Calculations on wurtzite ZnO alloyed with Be at 8.33% of the cation sites ((0001) film, biaxial strain ε = 0%, one quasi-random cation arrangement in a Zn44Be4O48 cell) with r2SCAN+rVV10 yield a Bader charge of Be (average) of 1.76 e.